DFT results

We ran r2SCAN+rVV10 on C14H20CoN8O8 [P-1] and found that its Co 3d orbital occupancy per atom is 7.2, its VBM-referenced center of mass of the occupied Co 3d partial DOS is -1.76 eV, its C 2p orbital occupancy per atom is 2.4, its VBM-referenced center of mass of the occupied C 2p partial DOS is -6.88 eV, its O 2p orbital occupancy per atom is 4.9 and its VBM-referenced center of mass of the occupied O 2p partial DOS is -5.38 eV.

We ran r2SCAN+rVV10 on Tl₂TeI₄Cl₂ [C2/m] and found that its Tl 6s orbital occupancy per atom is 2.0, its VBM-referenced center of mass of the occupied Tl 6s partial DOS is -4.10 eV, its Tl 6p orbital occupancy per atom is 0.8, its Te 5s orbital occupancy per atom is 2.0, its VBM-referenced center of mass of the occupied Te 5s partial DOS is -11.01 eV and its Te 5p orbital occupancy per atom is 3.0.

We ran DFT-r2SCAN on La₂Pd₆AlB [R3̄m] and found that its Al 3p orbital occupancy per atom is 2.2, its occupied Al 3p band centre relative to EF is -2.78 eV, its B 2p orbital occupancy per atom is 2.5 and its occupied B 2p band centre relative to EF is -4.46 eV.

When C7H6N6O2 [P-1] is calculated with r2SCAN+rVV10, the C 2p orbital occupancy per atom is 2.7, the VBM-referenced center of mass of the occupied C 2p partial DOS is -5.19 eV, the H 1s orbital occupancy per atom is 0.6, the VBM-referenced center of mass of the occupied H 1s partial DOS is -6.49 eV, the O 2p orbital occupancy per atom is 4.4 and the VBM-referenced center of mass of the occupied O 2p partial DOS is -3.81 eV.

When Ce₂MnN₃ [Immm] is calculated with DFT-r2SCAN, the Ce 5d orbital occupancy per atom is 1.7, the occupied Ce 5d band centre relative to EF is -3.35 eV, the Ce 4f orbital occupancy per atom is 1.0, the occupied Ce 4f band centre relative to EF is -1.26 eV, the Mn 3d orbital occupancy per atom is 5.2 and the occupied Mn 3d band centre relative to EF is -3.30 eV.

We ran DFT-r2SCAN on Np(P₂S₆)₂ [I4₁/a] and found that its Np 6d orbital occupancy per atom is 2.2, its Np 5f orbital occupancy per atom is 3.9, its VBM-referenced center of mass of the occupied Np 5f partial DOS is -0.66 eV, its P 3p orbital occupancy per atom is 2.8, its S 3p orbital occupancy per atom is 4.4 and its VBM-referenced center of mass of the occupied S 3p partial DOS is -2.40 eV.

We ran DFT-r2SCAN on Ag₂Bi₂PdO₆ [C2/m] and found that its Pd 4d orbital occupancy per atom is 7.9, its VBM-referenced center of mass of the occupied Pd 4d partial DOS is -4.21 eV, its O 2p orbital occupancy per atom is 5.0 and its VBM-referenced center of mass of the occupied O 2p partial DOS is -3.53 eV.

When V₄CrGa [C2/m] is calculated with DFT-r2SCAN, the Ga 4p orbital occupancy per atom is 2.8 and the occupied Ga 4p band centre relative to EF is -3.10 eV.

We ran r2SCAN+rVV10 on RbPb₂YCl₈ [P2/m] and found that its Cl 3p orbital occupancy per atom is 5.5 and its VBM-referenced center of mass of the occupied Cl 3p partial DOS is -1.67 eV.

When Cr₄GaGeC₂ [P6̄m2] is calculated with DFT-r2SCAN, the Ge 4s orbital occupancy per atom is 1.4, the occupied Ge 4s band centre relative to EF is -9.02 eV, the Ge 4p orbital occupancy per atom is 2.8, the occupied Ge 4p band centre relative to EF is -3.84 eV, the C 2p orbital occupancy per atom is 3.3 and the occupied C 2p band centre relative to EF is -4.65 eV.

We ran DFT-r2SCAN on ZrTiCu2Sn4 [P4mm] and found that its Sn 5s orbital occupancy per atom is 1.4, its occupied Sn 5s band centre relative to EF is -7.70 eV, its Sn 5p orbital occupancy per atom is 2.9 and its occupied Sn 5p band centre relative to EF is -3.28 eV.

We ran r2SCAN+U on Cd₃PuO₆ [P1̄] and found that its O 2p orbital occupancy per atom is 4.9 and its VBM-referenced center of mass of the occupied O 2p partial DOS is -2.43 eV.

We ran r2SCAN+rVV10 on C14H12Fe2N2O6 [P21/c] and found that its C 2p orbital occupancy per atom is 2.6, its VBM-referenced center of mass of the occupied C 2p partial DOS is -5.17 eV, its O 2p orbital occupancy per atom is 4.4 and its VBM-referenced center of mass of the occupied O 2p partial DOS is -6.21 eV.

We ran r2SCAN+rVV10 on Cs(NH₃)OH [P2₁/c] and found that its H 1s orbital occupancy per atom is 0.4 and its VBM-referenced center of mass of the occupied H 1s partial DOS is -5.74 eV.

When KAg₂LaCl₆ [R3] is calculated with r2SCAN+rVV10, the K 3p orbital occupancy per atom is 6.0, the VBM-referenced center of mass of the occupied K 3p partial DOS is -12.57 eV, the Ag 4d orbital occupancy per atom is 9.9, the VBM-referenced center of mass of the occupied Ag 4d partial DOS is -1.99 eV, the La 5d orbital occupancy per atom is 1.5 and the La 4f orbital occupancy per atom is 0.2.

When BiIrO4 [P21/c] is calculated with DFT-r2SCAN, the O 2p orbital occupancy per atom is 4.9 and the occupied O 2p band centre relative to EF is -4.35 eV.

When Rh2AuZn3 [Cmmm] is calculated with DFT-r2SCAN, the Rh 4d orbital occupancy per atom is 8.8, the occupied Rh 4d band centre relative to EF is -2.16 eV, the Au 5d orbital occupancy per atom is 9.8, the occupied Au 5d band centre relative to EF is -5.23 eV, the Zn 3d orbital occupancy per atom is 10 and the occupied Zn 3d band centre relative to EF is -7.20 eV.

We ran r2SCAN+rVV10 on C7H7LiO4 [P21/c] and found that its H 1s orbital occupancy per atom is 0.6, its VBM-referenced center of mass of the occupied H 1s partial DOS is -6.27 eV, its C 2p orbital occupancy per atom is 2.7, its VBM-referenced center of mass of the occupied C 2p partial DOS is -4.78 eV, its O 2p orbital occupancy per atom is 4.8 and its VBM-referenced center of mass of the occupied O 2p partial DOS is -4.11 eV.

When Zr₂NbIn [P4/mmm] is calculated with DFT-r2SCAN, the Zr 4d orbital occupancy per atom is 3.1, the occupied Zr 4d band centre relative to EF is -1.55 eV, the Nb 4d orbital occupancy per atom is 4.3, the occupied Nb 4d band centre relative to EF is -1.36 eV, the In 5s orbital occupancy per atom is 1.1 and the occupied In 5s band centre relative to EF is -6.31 eV.

We ran DFT-r2SCAN on TiRhPtAl [I4̄m2] and found that its Al 3p orbital occupancy per atom is 2.4 and its occupied Al 3p band centre relative to EF is -4.20 eV.

We ran r2SCAN+rVV10 on Ba5SnCl5 [C2/m] and found that its Ba 5p orbital occupancy per atom is 5.9, its occupied Ba 5p band centre relative to EF is -15.05 eV, its Sn 5s orbital occupancy per atom is 1.7, its occupied Sn 5s band centre relative to EF is -6.76 eV, its Sn 5p orbital occupancy per atom is 4.5 and its occupied Sn 5p band centre relative to EF is -1.37 eV.

When Co₄NiGa₅ [P4/mmm] is calculated with DFT-r2SCAN, the Ga 4p orbital occupancy per atom is 2.4 and the occupied Ga 4p band centre relative to EF is -4.73 eV.

When V₃Zn₃N [Fd3̄m] is calculated with DFT-r2SCAN, the V 3d orbital occupancy per atom is 4.0, the occupied V 3d band centre relative to EF is -1.99 eV, the Zn 3d orbital occupancy per atom is 9.9, the occupied Zn 3d band centre relative to EF is -7.82 eV, the N 2p orbital occupancy per atom is 4.2 and the occupied N 2p band centre relative to EF is -5.92 eV.

When Ca4RuIn [C2/c] is calculated with DFT-r2SCAN, the Ru 4d orbital occupancy per atom is 8.0, the occupied Ru 4d band centre relative to EF is -1.65 eV, the In 5s orbital occupancy per atom is 1.7, the occupied In 5s band centre relative to EF is -5.22 eV, the In 5p orbital occupancy per atom is 3.7 and the occupied In 5p band centre relative to EF is -1.08 eV.

We ran r2SCAN+rVV10 on TiNiBi [Pmma] and found that its Ti 3d orbital occupancy per atom is 2.9, its occupied Ti 3d band centre relative to EF is -2.12 eV, its Ni 3d orbital occupancy per atom is 8.8, its occupied Ni 3d band centre relative to EF is -2.55 eV, its Bi 6s orbital occupancy per atom is 1.8 and its occupied Bi 6s band centre relative to EF is -10.86 eV.

When AgTaO3 [R-3c] is calculated with DFT-r2SCAN, the Ag 4d orbital occupancy per atom is 9.9, the VBM-referenced center of mass of the occupied Ag 4d partial DOS is -1.25 eV, the Ta 5d orbital occupancy per atom is 2.3, the VBM-referenced center of mass of the occupied Ta 5d partial DOS is -4.59 eV, the O 2p orbital occupancy per atom is 5.0 and the VBM-referenced center of mass of the occupied O 2p partial DOS is -3.14 eV.

When YPt₃Ga₆ [P2₁/m] is calculated with DFT-r2SCAN, the Ga 4p orbital occupancy per atom is 2.1 and the occupied Ga 4p band centre relative to EF is -3.96 eV.

We ran r2SCAN+rVV10 on Cs2Cd2Se2S [C2/m] and found that its Cs 5p orbital occupancy per atom is 6.0, its VBM-referenced center of mass of the occupied Cs 5p partial DOS is -8.04 eV, its Cd 4d orbital occupancy per atom is 10, its VBM-referenced center of mass of the occupied Cd 4d partial DOS is -7.93 eV, its Se 4p orbital occupancy per atom is 5.2 and its VBM-referenced center of mass of the occupied Se 4p partial DOS is -1.68 eV.

When Hf₂ZrAuN [P4/mmm] is calculated with DFT-r2SCAN, the Hf 5d orbital occupancy per atom is 2.9, the occupied Hf 5d band centre relative to EF is -2.76 eV, the Zr 4d orbital occupancy per atom is 2.9, the occupied Zr 4d band centre relative to EF is -2.63 eV, the Au 5d orbital occupancy per atom is 9.5 and the occupied Au 5d band centre relative to EF is -5.19 eV.

We ran DFT-r2SCAN on Mg₂Ag₄In₃ [R3̄m] and found that its Ag 4d orbital occupancy per atom is 9.8, its occupied Ag 4d band centre relative to EF is -5.62 eV, its In 5s orbital occupancy per atom is 1.3, its occupied In 5s band centre relative to EF is -6.02 eV, its In 5p orbital occupancy per atom is 2.8 and its occupied In 5p band centre relative to EF is -3.06 eV.

When LaPtGa₂Al₄ [P4/mmm] is calculated with DFT-r2SCAN, the La 5d orbital occupancy per atom is 2.2, the occupied La 5d band centre relative to EF is -2.67 eV, the La 4f orbital occupancy per atom is 0.2, the occupied La 4f band centre relative to EF is -1.47 eV, the Pt 5d orbital occupancy per atom is 9.0 and the occupied Pt 5d band centre relative to EF is -4.76 eV.

We ran DFT-r2SCAN on Hf3Mn2Fe7 [R-3m] and found that its Hf 5d orbital occupancy per atom is 3.2, its occupied Hf 5d band centre relative to EF is -2.31 eV, its Mn 3d orbital occupancy per atom is 5.7, its occupied Mn 3d band centre relative to EF is -2.77 eV, its Fe 3d orbital occupancy per atom is 6.8 and its occupied Fe 3d band centre relative to EF is -2.43 eV.